First-principles data

| Formula | Space group | System | Method | Remark | Surface energy [J/m2] | measured |
|---|---|---|---|---|---|---|
| CaF2-type NiSi2 (111) surface | - | 18.9 Å thick | DFT (LDA) | doubtful: it includes the strain energy of another functional's geometry | 1.30 | - |
| α-GeTe | R3m | (11-20) surface, 16.6 Å film | DFT-PBEsol | - | 0.35 | - |
| rhombohedral HgZnSSe (11-20) surface | R3m, rhombohedral | 16.3 Å thick | DFT-PBEsol | - | 0.31 | - |
| trigonal LiAlS2 (11-20) surface | P3m1, trigonal | 11.3 Å thick | PET-OMat-S (machine-learned potential) | - | 0.25 | - |
| Ni2SiGe | Pmc21 | (010) surface, 11.5 Å film | RPBE | doubtful: it includes the strain energy of another functional's geometry | 1.70 | - |
| AlB2-type YSi2 (11-20) surface | - | 10.2 Å thick | WC | doubtful: it includes the strain energy of another functional's geometry | 0.76 | - |
| rock-salt SiC (001) surface | - | 4.1 Å thick | DFT (LDA) | - | 1.81 | SiC (hexagonal, P63mc): mean surface energy 3 J/m² |
| HfTa2C3 | I4/mmm | (001) surface, 20.2 Å film | DFT-PBEsol | - | 1.89 | - |